Calculated properties

PET-OMat-S (machine-learned potential) gives Pb<sub>7</sub>HgSe<sub>7</sub>Te (P3m1) (remark: without LO-TO splitting) a maximum zone-center phonon frequency (no LO-TO splitting) of 149 1/cm. HSE06 gives RbAuF6 (R-3) (remark: doubtful) an electron effective mass of 4.01 m_e. RPA@r2SCAN predicts that VO (P4/nmm) has a formation energy from the elements of -1.81 eV atom⁻¹. Experiment gives VO (face-centred cubic, Fm-3m) a formation enthalpy of -431.8 kJ/mol (298 K). rVV10 gives Kr (Fm-3m) a mean atomic volume of 42.3 Å³ per atom.